We ran DFT (PBEsol) on w-Al<sub>0.67</sub>Sc<sub>0.33</sub>N:Y with Y at 2.08% of cation sites (zero stress, one Al<sub>31</sub>Sc<sub>16</sub>YN<sub>48</sub> special quasirandom structure (SQS), single-domain) (remark: the same calculation in r2SCAN+rVV10 missed its lab check) and found that its piezoelectric constant d33 is 32.0 pm/V, its piezoelectric constant d31 is -11.5 pm/V, its piezoelectric constant d15 is -2.7 pm/V and its piezoelectric constant d33,f of a clamped film (along c) is 15.15 pm/V.

We ran DFT-LDA on wurtzite Al<sub>0.75</sub>Sc<sub>0.25</sub>N co-doped with Zn on 2.08% of cation sites and O on 2.08% of anion sites (zero stress, one Al<sub>35</sub>Sc<sub>12</sub>ZnN<sub>47</sub>O special quasirandom structure (SQS), single-domain) (remark: the same calculation in r2SCAN+rVV10 missed its lab check) and found that its piezoelectric constant d33 is 19.2 pm/V, its piezoelectric constant d31 is -7.1 pm/V, its piezoelectric constant d15 is -3.1 pm/V and its piezoelectric constant d33,f of a clamped film (along c) is 10.75 pm/V.

When w-ZnO:Mg with Mg at 8.33% of cation sites (zero stress, one Zn<sub>44</sub>Mg<sub>4</sub>O<sub>48</sub> special quasirandom structure (SQS), single-domain) is calculated with r2SCAN meta-GGA (remark: the same calculation in r2SCAN+rVV10 missed its lab check), the piezoelectric constant d33 is 12.0 pm/V, the piezoelectric constant d31 is -5.9 pm/V, the piezoelectric constant d15 is -12.5 pm/V and the piezoelectric constant d33,f of a clamped film (along c) is 5.97 pm/V.

We ran r2SCAN meta-GGA on wurtzite AlN co-doped with Ca (12.5% of cation sites) and Ti (12.5% of cation sites) (zero stress, one Al<sub>36</sub>Ca<sub>6</sub>Ti<sub>6</sub>N<sub>48</sub> special quasirandom structure (SQS), single-domain) (remark: the same calculation in r2SCAN+rVV10 missed its lab check) and found that its piezoelectric constant d33 is 8.9 pm/V, its piezoelectric constant d31 is -3.4 pm/V, its piezoelectric constant d15 is -2.8 pm/V and its piezoelectric constant d33,f of a clamped film (along c) is 6.07 pm/V.

When wurtzite AlN co-doped with Li (12.5% of cation sites) and Ta (12.5% of cation sites) (zero stress, one Al<sub>36</sub>Li<sub>6</sub>Ta<sub>6</sub>N<sub>48</sub> special quasirandom structure (SQS), single-domain) is calculated with HSE06 hybrid DFT (remark: the same calculation in r2SCAN+rVV10 missed its lab check), the piezoelectric constant d33 is 15.9 pm/V, the piezoelectric constant d31 is -5.5 pm/V, the piezoelectric constant d15 is -1.9 pm/V and the piezoelectric constant d33,f of a clamped film (along c) is 9.74 pm/V.

We ran r2SCAN+rVV10 on wurtzite AlN co-doped with Li (2.08% of cation sites) and Si (4.17% of cation sites) (zero stress, one Al<sub>45</sub>Si<sub>2</sub>LiN<sub>48</sub> special quasirandom structure (SQS), single-domain) (remark: this method missed its lab check) and found that its piezoelectric constant d33 is 5.3 pm/V, its piezoelectric constant d31 is -2.1 pm/V, its piezoelectric constant d15 is -2.6 pm/V and its piezoelectric constant d33,f of a clamped film (along c) is 4.06 pm/V.

When polar orthorhombic (Pca21) HfO2 with Bi on 6.25% of the cation sites and compensating vacancies on 1.56% of the O sites (stress-free, one quasi-random Hf30Bi2O63 cell, single domain, axis 1 the long one and 3 along the polarization as counted from fluorite) is calculated with HSE06 hybrid DFT (remark: not checked against measurements), the piezoelectric constant d33 is -1.5 pm/V, the piezoelectric constant d31 is -5.1 pm/V, the piezoelectric constant d32 is -1.8 pm/V, the piezoelectric constant d15 is -5.1 pm/V, the piezoelectric constant d24 is 5.1 pm/V and the piezoelectric constant d33,f of a clamped film (along c) is -3.32 pm/V.

We ran DFT-LDA on ZnS in the wurtzite structure (stress-free, single domain) (remark: not checked against measurements) and found that its piezoelectric constant d33 is 2.0 pm/V, its piezoelectric constant d31 is -1.3 pm/V, its piezoelectric constant d15 is -3.6 pm/V and its piezoelectric constant d33,f of a clamped film (along c) is 1.17 pm/V.